V_O–2H complex near the a-SiO2/a-InGaZnO4 interface in model 2, 2.3 Å into the a-InGaZnO4 from interface 1 | HSE (remark: one site in one model; includes a wider rearrangement of the stack; not checked against measurements) | binding energy of 2 H relative to free atoms (positive = bound), in charge state 0 before and after: 5.06 eV
V_O + 2 H near the a-Al2O3/a-InGaZnO4 interface, 2.0 Å into the a-Al2O3 from interface 2 | r²SCAN (remark: one site in one model; a lower structure may be missing; the passivant doesn't stay bonded at the defect; includes a wider rearrangement of the stack; an unsure charge correction; its depth differs with its charge; not checked against measurements) | total energy gain from adding 2 free H atoms, with the Fermi level at the top of the valence band of amorphous InGaZnO4: 8.28 eV | −ΔE for the capture of 2 free H atoms, EF at midgap of a-InGaZnO4: 6.77 eV | binding energy of 2 H relative to free atoms (positive = bound), with the Fermi level at the conduction band minimum of amorphous InGaZnO4: 5.26 eV
Ga vacancy decorated with 2 H near the a-Al2O3/a-InGa3Zn2O8 heterointerface, 2.2 Å into the a-InGa3Zn2O8 from interface 1 | HISS (remark: one site in one model; the defect moves or rebonds away from this site; not checked against measurements) | binding energy of 2 H relative to free atoms (positive = bound), with the Fermi level at the conduction band minimum of amorphous InGa3Zn2O8: 5.99 eV
V_O + 2 H near the a-Al2O3/a-In3GaZn2O8 interface, 6.7 Å into the a-In3GaZn2O8 from interface 2 | HSE (remark: one site in one model; the defect moves or rebonds away from this site; a lower structure may be missing; the passivant doesn't stay bonded at the defect; an unsure charge correction; not checked against measurements) | total energy gain from adding 2 free H atoms, with the Fermi level at the top of the valence band of amorphous In3GaZn2O8: 9.63 eV | −ΔE for the capture of 2 free H atoms, EF at midgap of a-In3GaZn2O8: 7.36 eV | binding energy of 2 H relative to free atoms (positive = bound), with the Fermi level at the conduction band minimum of amorphous In3GaZn2O8: 5.10 eV
V_O–2H complex near the interface of m-HfO2(001) on a-SiO2, interface 1, 1.5 Å deep in the monoclinic HfO2 | HSE (remark: one site in one model; the passivant doesn't stay bonded at the defect; includes a wider rearrangement of the stack; its depth differs with its charge; not checked against measurements) | binding energy (positive if bound) relative to 2 free H atoms (Fermi level at the VBM of monoclinic HfO2): 10.63 eV
V_O + 2 H near the a-Al2O3/a-InGaZn4O7 interface, 0.4 Å into the a-Al2O3 from interface 2 | r²SCAN (remark: one site in one model; a nearby site is lower; a lower state of another sort isn't counted; includes a wider rearrangement of the stack; an unsure charge correction; a lower structure may be missing; not checked against measurements) | binding energy of 2 H relative to free atoms (positive = bound), in charge state +2 before and after: 4.83 eV
Ga vacancy decorated with 2 H near the a-HfO2/a-InGa3Zn2O8 heterointerface, 3.0 Å into the a-InGa3Zn2O8 from interface 1 | HSE (remark: one site in one model; the defect moves or rebonds away from this site; includes a wider rearrangement of the stack; the passivant doesn't stay bonded at the defect; an unsure charge correction; not checked against measurements) | binding energy of 2 H relative to free atoms (positive = bound), in charge state +2 before and after: 9.72 eV | binding energy of 2 H relative to free atoms (positive = bound), in charge state +1 before and after: 8.73 eV | total energy gain from adding 2 free H atoms, with the Fermi level at the top of the valence band of amorphous InGa3Zn2O8: 9.71 eV
V_O + 2 H near the a-HfO2/a-InGaZn4O7 interface, 2.7 Å into the a-InGaZn4O7 from interface 1 | HSE (remark: one site in one model; includes a wider rearrangement of the stack; a lower structure may be missing; the passivant doesn't stay bonded at the defect; not checked against measurements) | total energy gain from adding 2 free H atoms, with the Fermi level at the top of the valence band of amorphous InGaZn4O7: 10.67 eV | −ΔE for the capture of 2 free H atoms, EF at midgap of a-InGaZn4O7: 8.20 eV | binding energy of 2 H relative to free atoms (positive = bound), with the Fermi level at the conduction band minimum of amorphous InGaZn4O7: 5.73 eV
V_O + 2 H near the a-Al2O3/a-SiO2 interface, 2.1 Å into the a-Al2O3 from interface 1 | r²SCAN (remark: one site in one model; not checked against measurements) | binding energy of 2 H relative to free atoms (positive = bound), in charge state +1 before and after: 4.23 eV | binding energy of 2 H relative to free atoms (positive = bound), in charge state 0 before and after: 5.87 eV | binding energy of 2 H relative to free atoms (positive = bound), with the Fermi level at the conduction band minimum of amorphous Al2O3: 5.87 eV
V_O–2H complex near the a-Al2O3/bixbyite In2O3(001) interface, 7.3 Å away from interface 1, within the bixbyite In2O3 | r²SCAN (remark: one site in one model; not checked against measurements) | binding energy of 2 H relative to free atoms (positive = bound), in charge state +2 before and after: 5.00 eV | binding energy (positive if bound) relative to 2 free H atoms (Fermi level at the CBM of bixbyite In2O3): 5.00 eV